DFT results

With MS0, we obtain for Ba3Hf3Sb2P4 (P-1) an electronic density of states near the Fermi level (within about 0.4 eV) of 0.215 states/eV per atom.
With r²SCAN+rVV10+SOC, we obtain for tetragonal Zr8HfTiGa2 (I4/mmm, No. 139) an electronic density of states near the Fermi level (within about 0.4 eV) of 1.124 states/eV per atom.